Computed values

| Formula | Symmetry | Case | Method | Remark | Result |
|---|---|---|---|---|---|
| monoclinic HfO2 | P21/c | interstitial H next to interstitial N, charge +2, C1 symmetry, local vibrational mode: the 4th highest of 4 | DFT (r2SCAN) | its lab check passed, but had no case like this; the structure may be metastable in r2SCAN | isotopic shift in harmonic frequency on replacing the defect's ¹⁴N with ¹⁵N -18.0 cm⁻¹ |
| 4H-SiC | P63mc | Cl on C's site next to interstitial H, 4H polytype, charge +1, C1 symmetry, local vibrational mode: the highest of 3, mainly a stretch of Si-H | DFT (r2SCAN) | - | H→D isotope shift of the defect's harmonic vibrational frequency -657.0 cm⁻¹; ratio of harmonic wavenumbers before and after replacing the H atom in the defect with deuterium 1.397 |
| wurtzite gallium mononitride | P63mc, no. 186 | H-P pair (H_i–P_N), charge -1, Cs symmetry, local vibrational mode: the 2nd highest of 3 | DFT (r2SCAN) | - | H→D isotope shift of the defect's harmonic vibrational frequency -370.2 cm⁻¹; ratio of harmonic wavenumbers before and after replacing the H atom in the defect with deuterium 1.372 |
| diamond cubic elemental silicon | Fd-3m, no. 227 | C-Ga pair (C_i–Ga_Si), charge 0, C2v symmetry, local vibrational mode: the highest of 2 | DFT (r2SCAN) | - | change in harmonic wavenumber when the defect's carbon-12 atom is replaced by carbon-13 -30.6 cm⁻¹ |
| alpha-quartz silicon(IV) oxide | - | C-C pair (C_O–C_O), charge -1, C1 symmetry, local vibrational mode: the highest of 2, shared by the defect's C and C, in a phonon gap | DFT (r2SCAN) | its lab check passed, but had no case like this | harmonic vibrational frequency shift on substituting ¹³C for both ¹²C atoms of the defect -21.7 cm⁻¹ |
| beta-trisilicon tetranitride | - | C-C pair (C_Si–C_N), charge +2, C1 but nearly Cs symmetry, local vibrational mode: the 2nd highest of 3 | DFT (r2SCAN) | - | harmonic vibrational frequency shift on substituting ¹³C for both ¹²C atoms of the defect -30.2 cm⁻¹ |